Relaxed structures from a DFT study of interstitial F at the metastable form of the coincidence interface of Si-terminated NiSi2(111) with N-terminated TiN(111)

They can include metastable forms and reference structures, such as a clean host or a free molecule. Learned potentials proposed many of the starting structures, and made any amorphous part.

A periodic cell (FN48Ni36Si72Ti36), relaxed in r2SCAN with the first 45 atoms held:
193
Lattice="9.52 3.2978 0 -7.616 6.5957 0 -0.0978 -0.2688 24.8727" pbc="T T T"
Ti 0.23 1.734 19.207
Ti 2.212 3.739 19.192
Ti -0.53 4.455 19.18
Ti 3.134 1.023 19.334
Ti -2.58 2.3 19.33
Ti -3.425 4.989 19.309
Ti -6.394 5.539 19.324
Ti 4.136 5.991 19.331
Ti 1.374 6.605 19.339
Ti 7.956 2.834 19.395
Ti 5.018 3.283 19.395
Ti -1.523 7.114 19.366
N 4.733 1.567 20.428
N 1.815 2.122 20.371
N -0.968 2.896 20.363
N 6.617 3.94 20.432
N 1.079 4.915 20.362
N 0.097 7.712 20.428
N 0.018 0.171 20.532
N 3.673 4.339 20.528
N -1.768 5.422 20.497
N -3.869 3.402 20.581
N -4.79 5.954 20.581
N 2.978 7.175 20.591
Si -5.063 4.414 21.464
Si 0.92 1.249 21.676
Si -1.271 4.122 21.666
Si 2.285 4.577 21.665
Si 6.45 4.294 22.107
Si 0.495 7.688 22.103
Si -3.096 7.839 22.106
Ni -3.22 3.271 22.644
Ni -4.995 6.576 22.648
Ni 2.54 6.683 22.647
Ni 0.652 3.313 22.863
Ni 8.339 3.252 22.881
Ni 4.474 3.402 22.885
Ni -1.339 6.583 22.905
Si -1.232 2.18 23.397
Si 2.574 2.246 23.407
Si 0.606 5.511 23.41
Si 6.363 2.216 23.459
Si -3.17 5.428 23.485
Si 4.391 5.565 23.486
Si 2.633 8.836 23.491
Si -3.107 3.558 0.071
Si -4.939 6.844 0.075
Si 2.65 6.911 0.075
Si 0.744 3.579 0.196
Si 4.517 3.618 0.214
Si 8.415 3.576 0.209
Si -1.189 6.824 0.226
Ni 2.654 2.426 0.919
Ni -1.203 2.487 0.908
Ni 6.457 2.477 0.912
Ni 0.773 5.807 0.931
Ni -3.091 5.719 0.972
Ni 4.519 5.808 0.977
Ni 2.695 9.07 0.976
Si 0.726 1.384 1.674
Si 2.635 4.649 1.678
Si -1.147 4.671 1.675
Si 6.435 4.683 1.679
Si -3.063 7.942 1.674
Si 0.761 7.987 1.697
Si -4.974 4.666 1.758
Si 2.639 2.443 3.239
Si -1.186 2.469 3.23
Si 6.451 2.468 3.244
Si -3.089 5.736 3.269
Si 0.743 5.78 3.251
Si 4.528 5.772 3.275
Si 2.659 9.056 3.275
Ni 0.708 1.376 3.989
Ni 2.623 4.631 3.995
Ni -1.152 4.665 3.995
Ni 6.442 4.663 3.999
Ni -3.065 7.94 3.983
Ni 0.744 7.982 4.03
Ni -4.982 4.655 4.093
Si 0.727 3.549 4.822
Si 4.537 3.544 4.764
Si -3.056 3.556 4.798
Si 8.344 3.58 4.819
Si 2.627 6.822 4.809
Si -4.994 6.883 4.783
Si -1.165 6.863 4.78
Si -1.166 4.644 6.339
Si 6.448 4.65 6.335
Si -3.07 7.942 6.327
Si 0.705 1.364 6.352
Si -4.991 4.629 6.395
Si 2.616 4.596 6.356
Si 0.734 7.95 6.365
Ni 4.555 3.528 7.028
Ni -3.048 3.547 7.097
Ni 0.692 3.536 7.134
Ni 8.327 3.564 7.135
Ni -1.152 6.839 7.064
Ni 2.624 6.786 7.105
Ni -5 6.867 7.053
Si -3.077 5.772 7.832
Si 6.437 2.437 7.907
Si 4.573 5.709 7.868
Si 2.599 8.988 7.871
Si -1.191 2.419 8.039
Si 0.689 5.724 7.962
Si 2.554 2.556 8.229
Si -5.144 6.816 9.346
Si 4.584 3.579 9.393
Si -1.235 6.841 9.446
Si -3.025 3.611 9.476
Si 2.53 6.627 9.506
Si 8.265 3.521 9.62
Si 0.523 3.555 9.561
Ni 0.73 1.37 10.147
Ni 2.543 4.334 10.102
Ni -3.187 5.885 10.073
Ni 2.469 8.806 10.146
Ni 6.333 2.389 10.16
Ni 4.635 5.723 10.152
Ni 0.506 5.72 10.257
Ni -1.352 2.491 10.395
Si -4.97 4.637 10.544
F 3.271 1.896 11.157
Si 6.481 4.364 11.334
Si -1.504 4.941 11.309
Si 0.425 7.831 11.258
Si -2.852 7.885 11.372
Si 0.251 1.728 12.24
Si 2.139 4.025 12.236
Si -6.286 5.55 12.296
Si 4.225 6.094 12.29
N 1.769 2.407 13.037
N -1.824 5.378 13.018
N 0.128 7.742 13.024
N 0.164 0.105 13.089
N 4.801 1.591 13.096
N 6.634 3.928 13.073
N 3.68 4.536 13.081
N 2.998 7.219 13.094
N -0.869 2.66 13.224
N 1.041 4.94 13.241
N -4.871 6.052 13.23
N -3.921 3.253 13.257
Ti 6.366 2.181 14.199
Ti -2.244 3.793 14.189
Ti -0.286 6.061 14.152
Ti -3.186 6.548 14.171
Ti -1.345 1.077 14.341
Ti 3.545 2.724 14.297
Ti 0.595 3.357 14.444
Ti 5.412 4.88 14.379
Ti 1.549 8.276 14.361
Ti 1.643 0.624 14.471
Ti -5.031 4.429 14.493
Ti 2.517 5.58 14.479
N -0.656 4.441 15.534
N -3.435 4.955 15.549
N -1.561 7.145 15.476
N 3.244 1.103 15.554
N 0.306 1.664 15.6
N -2.553 2.191 15.563
N 7.921 2.754 15.564
N 5.083 3.262 15.554
N 2.254 3.858 15.584
N -6.348 5.541 15.625
N 4.128 6.051 15.646
N 1.251 6.654 15.576
Ti -1.902 5.508 16.747
Ti 0.009 0.017 16.833
Ti 4.773 1.641 16.787
Ti 1.936 2.211 16.811
Ti -0.96 2.745 16.792
Ti -3.815 3.297 16.827
Ti 6.648 3.837 16.832
Ti 3.826 4.415 16.834
Ti 0.961 4.998 16.798
Ti -4.713 6.059 16.822
Ti 0.036 7.722 16.818
Ti 2.867 7.204 16.866
N 1.586 0.554 18.037
N 0.638 3.316 17.965
N -2.217 3.888 18.018
N 2.569 5.51 18.038
N -0.284 6.106 18.039
N -1.326 1.119 18.056
N 6.352 2.204 18.115
N 3.532 2.704 18.05
N -5.059 4.418 18.084
N 5.394 4.933 18.087
N -3.131 6.604 18.067
N 1.578 8.283 18.093

A periodic cell (FN48Ni36Si72Ti36), relaxed in r2SCAN with the first 45 atoms held:
193
Lattice="9.52 3.2978 0 -7.616 6.5957 0 -0.0978 -0.2688 24.8727" pbc="T T T"
Ti 0.23 1.734 19.207
Ti 2.212 3.739 19.192
Ti -0.53 4.455 19.18
Ti 3.134 1.023 19.334
Ti -2.58 2.3 19.33
Ti -3.425 4.989 19.309
Ti -6.394 5.539 19.324
Ti 4.136 5.991 19.331
Ti 1.374 6.605 19.339
Ti 7.956 2.834 19.395
Ti 5.018 3.283 19.395
Ti -1.523 7.114 19.366
N 4.733 1.567 20.428
N 1.815 2.122 20.371
N -0.968 2.896 20.363
N 6.617 3.94 20.432
N 1.079 4.915 20.362
N 0.097 7.712 20.428
N 0.018 0.171 20.532
N 3.673 4.339 20.528
N -1.768 5.422 20.497
N -3.869 3.402 20.581
N -4.79 5.954 20.581
N 2.978 7.175 20.591
Si -5.063 4.414 21.464
Si 0.92 1.249 21.676
Si -1.271 4.122 21.666
Si 2.285 4.577 21.665
Si 6.45 4.294 22.107
Si 0.495 7.688 22.103
Si -3.096 7.839 22.106
Ni -3.22 3.271 22.644
Ni -4.995 6.576 22.648
Ni 2.54 6.683 22.647
Ni 0.652 3.313 22.863
Ni 8.339 3.252 22.881
Ni 4.474 3.402 22.885
Ni -1.339 6.583 22.905
Si -1.232 2.18 23.397
Si 2.574 2.246 23.407
Si 0.606 5.511 23.41
Si 6.363 2.216 23.459
Si -3.17 5.428 23.485
Si 4.391 5.565 23.486
Si 2.633 8.836 23.491
Si -3.097 3.582 0.075
Si -4.933 6.864 0.075
Si 2.659 6.934 0.078
Si 0.752 3.6 0.199
Si 4.525 3.645 0.215
Si 8.42 3.601 0.212
Si -1.177 6.853 0.227
Ni 2.664 2.447 0.923
Ni -1.195 2.513 0.92
Ni 6.458 2.507 0.921
Ni 0.784 5.834 0.93
Ni -3.077 5.756 0.973
Ni 4.532 5.839 0.979
Ni 2.7 9.098 0.981
Si 0.736 1.413 1.683
Si -1.137 4.703 1.678
Si 2.647 4.676 1.671
Si 6.443 4.713 1.692
Si -3.055 7.973 1.697
Si 0.765 8.018 1.695
Si -4.958 4.703 1.753
Si -1.169 2.515 3.246
Si 2.657 2.483 3.245
Si 0.759 5.829 3.249
Si 6.457 2.519 3.257
Si -3.064 5.796 3.273
Si 4.55 5.825 3.277
Si 2.674 9.105 3.281
Ni 0.731 1.421 4.008
Ni -1.132 4.722 3.998
Ni 2.642 4.676 3.982
Ni 6.454 4.718 4.021
Ni -3.053 7.994 4.032
Ni 0.746 8.034 4.026
Ni -4.949 4.717 4.081
Si -3.034 3.619 4.81
Si 0.744 3.604 4.812
Si 4.556 3.608 4.786
Si 8.358 3.63 4.826
Si -4.98 6.924 4.82
Si -1.143 6.913 4.805
Si 2.649 6.889 4.755
Si -1.132 4.725 6.348
Si 2.64 4.676 6.329
Si 0.731 1.424 6.374
Si -4.942 4.721 6.39
Si 6.465 4.717 6.367
Si -3.058 8.016 6.374
Si 0.756 8.028 6.373
Ni 2.676 6.866 7.002
Ni -3.005 3.629 7.108
Ni 0.735 3.608 7.115
Ni 4.555 3.612 7.071
Ni 8.354 3.639 7.141
Ni -4.983 6.931 7.123
Ni -1.128 6.917 7.108
Si 6.443 2.533 7.932
Si 0.748 5.789 7.946
Si 4.6 5.788 7.875
Si -3.05 5.85 7.866
Si 2.632 9.076 7.911
Si 2.66 2.57 7.975
Si -1.131 2.504 8.067
Si 2.643 6.82 9.281
Si -2.985 3.76 9.468
Si -1.252 6.96 9.528
Si -5.065 7.091 9.522
Si 0.636 3.607 9.555
Si 8.26 3.599 9.617
Si 4.527 3.656 9.553
Ni 4.731 5.831 10.13
Ni -3.196 5.992 10.095
Ni 0.626 1.365 10.209
Ni 6.378 2.51 10.162
Ni 0.534 5.848 10.187
Ni 2.445 8.834 10.181
Ni 2.644 2.703 10.255
Ni -1.371 2.612 10.408
Si -4.969 4.725 10.537
Si 4.52 1.581 11.216
Si 6.481 4.445 11.343
Si -1.467 5 11.277
F 2.201 5.502 11.297
Si 0.406 7.951 11.267
Si 2.229 3.97 12.157
Si 0.286 1.714 12.286
Si -6.316 5.544 12.316
Si 4.232 6.12 12.289
N 4.698 1.639 12.99
N -1.823 5.382 12.988
N 0.117 7.739 13.015
N 0.144 0.088 13.124
N 1.799 2.303 13.138
N 6.629 3.948 13.068
N 3.704 4.538 13.071
N 3.009 7.226 13.127
N -0.863 2.646 13.232
N 1.048 4.828 13.239
N -4.884 6.044 13.232
N -3.916 3.262 13.266
Ti -0.271 6.04 14.11
Ti -3.175 6.57 14.112
Ti 6.332 2.177 14.152
Ti -2.233 3.792 14.178
Ti -1.358 1.063 14.341
Ti 3.525 2.711 14.306
Ti 5.399 4.885 14.38
Ti 1.542 8.266 14.375
Ti 1.644 0.613 14.486
Ti 0.6 3.33 14.456
Ti -5.024 4.438 14.502
Ti 2.51 5.551 14.464
N -1.566 7.139 15.432
N 5.08 3.258 15.543
N -0.654 4.432 15.525
N -3.43 4.957 15.54
N 3.246 1.092 15.553
N 0.299 1.643 15.621
N -2.555 2.19 15.563
N 7.904 2.743 15.554
N 2.253 3.851 15.596
N -6.356 5.523 15.636
N 4.122 6.046 15.639
N 1.246 6.636 15.562
Ti -1.906 5.511 16.728
Ti 0.005 0.004 16.843
Ti 4.772 1.638 16.783
Ti 1.935 2.207 16.821
Ti -0.968 2.74 16.8
Ti -3.817 3.288 16.831
Ti 6.645 3.829 16.83
Ti 3.828 4.408 16.838
Ti 0.955 4.993 16.792
Ti -4.715 6.056 16.825
Ti 0.023 7.712 16.797
Ti 2.864 7.188 16.863
N 1.582 0.548 18.041
N 0.634 3.314 17.966
N -2.219 3.891 18.014
N 2.566 5.502 18.038
N -0.287 6.102 18.035
N -1.327 1.115 18.057
N 6.352 2.199 18.111
N 3.534 2.699 18.053
N -5.062 4.414 18.082
N 5.393 4.931 18.088
N -3.131 6.602 18.064
N 1.572 8.273 18.09

A periodic cell (FN48Ni36Si72Ti36), relaxed in r2SCAN with the first 45 atoms held:
193
Lattice="9.52 3.2978 0 -7.616 6.5957 0 -0.0978 -0.2688 24.8727" pbc="T T T"
Ti 0.23 1.734 19.207
Ti 2.212 3.739 19.192
Ti -0.53 4.455 19.18
Ti 3.134 1.023 19.334
Ti -2.58 2.3 19.33
Ti -3.425 4.989 19.309
Ti -6.394 5.539 19.324
Ti 4.136 5.991 19.331
Ti 1.374 6.605 19.339
Ti 7.956 2.834 19.395
Ti 5.018 3.283 19.395
Ti -1.523 7.114 19.366
N 4.733 1.567 20.428
N 1.815 2.122 20.371
N -0.968 2.896 20.363
N 6.617 3.94 20.432
N 1.079 4.915 20.362
N 0.097 7.712 20.428
N 0.018 0.171 20.532
N 3.673 4.339 20.528
N -1.768 5.422 20.497
N -3.869 3.402 20.581
N -4.79 5.954 20.581
N 2.978 7.175 20.591
Si -5.063 4.414 21.464
Si 0.92 1.249 21.676
Si -1.271 4.122 21.666
Si 2.285 4.577 21.665
Si 6.45 4.294 22.107
Si 0.495 7.688 22.103
Si -3.096 7.839 22.106
Ni -3.22 3.271 22.644
Ni -4.995 6.576 22.648
Ni 2.54 6.683 22.647
Ni 0.652 3.313 22.863
Ni 8.339 3.252 22.881
Ni 4.474 3.402 22.885
Ni -1.339 6.583 22.905
Si -1.232 2.18 23.397
Si 2.574 2.246 23.407
Si 0.606 5.511 23.41
Si 6.363 2.216 23.459
Si -3.17 5.428 23.485
Si 4.391 5.565 23.486
Si 2.633 8.836 23.491
Si -3.119 3.569 0.071
Si -4.953 6.856 0.072
Si 2.64 6.921 0.072
Si 0.727 3.583 0.194
Si 4.503 3.628 0.212
Si 8.392 3.585 0.206
Si -1.204 6.832 0.225
Ni 2.638 2.438 0.92
Ni -1.222 2.492 0.907
Ni 6.436 2.481 0.914
Ni 0.763 5.814 0.916
Ni -3.11 5.736 0.974
Ni 4.506 5.821 0.974
Ni 2.671 9.087 0.963
Si 0.709 1.397 1.672
Si -5.001 4.685 1.743
Si -1.162 4.682 1.653
Si 2.621 4.662 1.673
Si 6.414 4.689 1.674
Si -3.086 7.956 1.686
Si 0.744 7.994 1.681
Si -1.218 2.483 3.225
Si 2.61 2.467 3.24
Si 6.418 2.48 3.244
Si 0.721 5.796 3.232
Si -3.125 5.769 3.268
Si 4.499 5.801 3.269
Si 2.618 9.087 3.258
Ni 0.679 1.401 3.992
Ni -1.18 4.687 3.956
Ni 2.599 4.66 3.992
Ni 6.406 4.673 3.994
Ni -3.105 7.967 4.014
Ni 0.716 7.989 4.006
Ni -5.035 4.696 4.068
Si -3.101 3.588 4.724
Si 0.692 3.582 4.794
Si 4.505 3.577 4.781
Si 8.31 3.584 4.792
Si -5.04 6.902 4.803
Si -1.188 6.878 4.755
Si 2.594 6.856 4.809
Si 2.58 4.649 6.342
Si -1.199 4.69 6.293
Si 6.396 4.68 6.331
Si -3.122 7.991 6.348
Si 0.661 1.393 6.354
Si -5.072 4.705 6.374
Si 0.708 7.974 6.35
Ni -3.127 3.621 6.967
Ni -1.186 6.873 7.03
Ni 0.66 3.586 7.096
Ni 4.497 3.583 7.074
Ni 8.289 3.577 7.093
Ni 2.582 6.823 7.11
Ni -5.063 6.928 7.105
Si -3.126 5.838 7.795
Si -1.241 2.465 7.909
Si 6.387 2.476 7.9
Si 4.508 5.763 7.884
Si 2.567 9.044 7.911
Si 2.578 2.548 7.975
Si 0.672 5.74 7.984
Si -3.133 3.674 9.218
Si -1.237 6.862 9.37
Si 0.546 3.526 9.53
Si 4.524 3.559 9.537
Si 2.533 6.637 9.535
Si -5.105 7.042 9.521
Si 8.258 3.435 9.572
Ni -3.189 5.956 10.035
Ni -1.576 2.313 10.115
Ni 6.367 2.342 10.133
Ni 0.582 1.338 10.23
Ni 4.699 5.734 10.163
Ni 2.514 8.807 10.155
Ni 2.62 2.674 10.255
Ni 0.48 5.696 10.268
Si -4.931 4.674 10.534
Si 4.502 1.512 11.229
Si 6.406 4.246 11.316
Si 0.43 7.798 11.256
Si -1.521 5.339 11.444
F -1.811 3.717 11.489
Si 2.227 3.865 12.195
Si 0.298 1.681 12.301
Si -6.283 5.542 12.31
Si 4.247 6.11 12.285
N 4.691 1.634 13.004
N 0.132 7.741 13.027
N 0.163 0.07 13.127
N 1.822 2.307 13.134
N 6.625 3.922 13.061
N 3.696 4.534 13.05
N -1.845 5.517 13.138
N 3.011 7.214 13.096
N 1.084 4.874 13.164
N -4.873 6.047 13.246
N -0.807 2.609 13.285
N -3.911 3.261 13.275
Ti 6.345 2.165 14.157
Ti -2.229 3.792 14.206
Ti -0.241 6.066 14.185
Ti -3.182 6.597 14.173
Ti -1.354 1.053 14.344
Ti 3.543 2.722 14.328
Ti 0.618 3.362 14.438
Ti 5.41 4.882 14.375
Ti 2.53 5.557 14.444
Ti 1.553 8.267 14.369
Ti 1.644 0.615 14.502
Ti -5.017 4.439 14.498
N -0.644 4.434 15.533
N -1.557 7.153 15.472
N 3.245 1.102 15.575
N 0.309 1.654 15.624
N -2.548 2.194 15.559
N 7.916 2.742 15.559
N 5.091 3.262 15.553
N 2.262 3.859 15.591
N -3.429 4.954 15.554
N -6.348 5.527 15.637
N 4.131 6.047 15.639
N 1.265 6.641 15.569
Ti -1.897 5.511 16.74
Ti 0.013 0.004 16.849
Ti 4.779 1.643 16.801
Ti 1.942 2.21 16.824
Ti -0.956 2.743 16.794
Ti -3.812 3.286 16.832
Ti 6.651 3.838 16.829
Ti 3.829 4.414 16.838
Ti 0.965 4.993 16.792
Ti -4.71 6.053 16.834
Ti 0.033 7.72 16.812
Ti 2.863 7.189 16.858
N 1.585 0.551 18.042
N 0.637 3.317 17.968
N -2.216 3.889 18.016
N 2.57 5.504 18.04
N -0.28 6.103 18.038
N -1.324 1.118 18.055
N 6.358 2.202 18.115
N 3.536 2.704 18.057
N -5.059 4.412 18.083
N 5.396 4.932 18.089
N -3.127 6.603 18.07
N 1.579 8.276 18.094

A periodic cell (FN48Ni36Si72Ti36), relaxed in r2SCAN with the first 45 atoms held:
193
Lattice="9.52 3.2978 0 -7.616 6.5957 0 -0.0978 -0.2688 24.8727" pbc="T T T"
Ti 0.23 1.734 19.207
Ti 2.212 3.739 19.192
Ti -0.53 4.455 19.18
Ti 3.134 1.023 19.334
Ti -2.58 2.3 19.33
Ti -3.425 4.989 19.309
Ti -6.394 5.539 19.324
Ti 4.136 5.991 19.331
Ti 1.374 6.605 19.339
Ti 7.956 2.834 19.395
Ti 5.018 3.283 19.395
Ti -1.523 7.114 19.366
N 4.733 1.567 20.428
N 1.815 2.122 20.371
N -0.968 2.896 20.363
N 6.617 3.94 20.432
N 1.079 4.915 20.362
N 0.097 7.712 20.428
N 0.018 0.171 20.532
N 3.673 4.339 20.528
N -1.768 5.422 20.497
N -3.869 3.402 20.581
N -4.79 5.954 20.581
N 2.978 7.175 20.591
Si -5.063 4.414 21.464
Si 0.92 1.249 21.676
Si -1.271 4.122 21.666
Si 2.285 4.577 21.665
Si 6.45 4.294 22.107
Si 0.495 7.688 22.103
Si -3.096 7.839 22.106
Ni -3.22 3.271 22.644
Ni -4.995 6.576 22.648
Ni 2.54 6.683 22.647
Ni 0.652 3.313 22.863
Ni 8.339 3.252 22.881
Ni 4.474 3.402 22.885
Ni -1.339 6.583 22.905
Si -1.232 2.18 23.397
Si 2.574 2.246 23.407
Si 0.606 5.511 23.41
Si 6.363 2.216 23.459
Si -3.17 5.428 23.485
Si 4.391 5.565 23.486
Si 2.633 8.836 23.491
Si -3.088 3.59 0.07
Si -4.927 6.875 0.072
Si 2.666 6.942 0.073
Si 0.763 3.611 0.194
Si 8.428 3.608 0.208
Si 4.536 3.656 0.212
Si -1.174 6.859 0.225
Ni -1.181 2.524 0.905
Ni 2.675 2.463 0.918
Ni 6.468 2.513 0.915
Ni 0.791 5.843 0.92
Ni -3.077 5.762 0.975
Ni 4.543 5.854 0.968
Ni 2.711 9.106 0.973
Si 0.749 1.422 1.667
Si -1.129 4.713 1.663
Si 2.661 4.695 1.66
Si 6.455 4.726 1.672
Si -3.047 7.984 1.687
Si 0.778 8.026 1.686
Si -4.955 4.711 1.761
Si -1.15 2.538 3.225
Si 2.674 2.51 3.236
Si 6.476 2.53 3.246
Si 0.778 5.846 3.236
Si -3.065 5.809 3.273
Si 4.571 5.847 3.265
Si 2.689 9.121 3.271
Ni 0.747 1.442 3.98
Ni -1.121 4.742 3.975
Ni 2.671 4.712 3.968
Ni 6.481 4.736 3.988
Ni -3.041 8.012 4.015
Ni 0.771 8.045 4.012
Ni -4.952 4.727 4.103
Si -3.015 3.633 4.788
Si 0.768 3.632 4.765
Si 4.584 3.636 4.755
Si 8.378 3.649 4.797
Si -4.974 6.947 4.806
Si -1.125 6.931 4.779
Si 2.655 6.907 4.802
Si 0.743 1.455 6.338
Si 2.685 4.727 6.31
Si -1.11 4.75 6.321
Si 6.498 4.756 6.333
Si -3.042 8.047 6.343
Si 0.774 8.047 6.346
Si -4.961 4.738 6.409
Ni 0.785 3.653 7.044
Ni 4.603 3.657 7.03
Ni -2.99 3.65 7.067
Ni 8.374 3.657 7.099
Ni -1.117 6.947 7.075
Ni 2.646 6.885 7.103
Ni -4.984 6.968 7.106
Si -3.052 5.897 7.837
Si 2.723 2.607 7.91
Si 6.463 2.563 7.891
Si 4.598 5.837 7.869
Si 2.639 9.087 7.912
Si 0.736 5.83 7.952
Si -1.037 2.534 8.083
Si 0.915 3.709 9.374
Si -3.004 3.884 9.367
Si 8.359 3.536 9.477
Si 4.599 3.74 9.459
Si 2.515 6.756 9.549
Si -1.232 7.036 9.457
Si -5.178 7.149 9.497
Ni 0.523 1.541 10.143
Ni 6.463 2.558 10.143
Ni 4.619 5.927 10.114
Ni -3.216 6.173 10.07
Ni 2.754 2.758 10.2
Ni 0.461 5.757 10.237
Ni 2.526 8.926 10.175
Ni -1.036 3.321 10.299
Si -4.909 4.829 10.531
Si 4.546 1.625 11.23
Si -1.577 5.265 11.329
Si 0.457 7.857 11.263
F -2.329 2.19 11.386
Si 6.244 4.182 11.533
Si 2.25 3.826 12.182
Si 0.286 1.697 12.272
Si -6.312 5.537 12.328
Si 4.222 6.096 12.27
N 4.706 1.638 13.008
N -1.866 5.423 13.042
N 0.115 7.735 13.02
N 0.142 0.078 13.121
N 1.812 2.294 13.116
N 3.697 4.518 13.054
N 1.092 4.858 13.124
N 2.997 7.209 13.086
N 6.587 3.853 13.194
N -4.884 6.032 13.24
N -0.839 2.637 13.256
N -3.934 3.242 13.272
Ti -0.255 6.028 14.136
Ti -3.187 6.572 14.146
Ti 6.341 2.131 14.204
Ti -2.23 3.779 14.18
Ti 3.537 2.707 14.341
Ti -1.34 1.058 14.372
Ti 0.61 3.357 14.423
Ti 5.381 4.894 14.421
Ti 2.509 5.548 14.432
Ti 1.534 8.258 14.374
Ti 1.639 0.612 14.486
Ti -5.03 4.428 14.498
N -0.654 4.428 15.515
N -3.439 4.946 15.545
N -1.571 7.123 15.464
N 3.242 1.087 15.567
N 0.303 1.651 15.614
N -2.557 2.189 15.571
N 7.906 2.738 15.57
N 5.079 3.251 15.575
N 2.253 3.854 15.585
N -6.358 5.522 15.633
N 4.113 6.042 15.643
N 1.249 6.63 15.559
Ti -1.905 5.504 16.728
Ti 0.007 -0.004 16.846
Ti 4.763 1.63 16.808
Ti 1.931 2.203 16.816
Ti -0.966 2.745 16.79
Ti -3.819 3.283 16.837
Ti 6.643 3.828 16.842
Ti 3.815 4.411 16.849
Ti 0.956 4.988 16.781
Ti -4.72 6.053 16.829
Ti 0.025 7.71 16.806
Ti 2.862 7.177 16.855
N 1.58 0.549 18.042
N 0.634 3.315 17.965
N -2.22 3.886 18.016
N 2.56 5.503 18.041
N -0.285 6.096 18.034
N -1.325 1.117 18.056
N 6.353 2.195 18.117
N 3.53 2.697 18.056
N -5.067 4.412 18.082
N 5.391 4.93 18.092
N -3.131 6.595 18.068
N 1.574 8.272 18.091
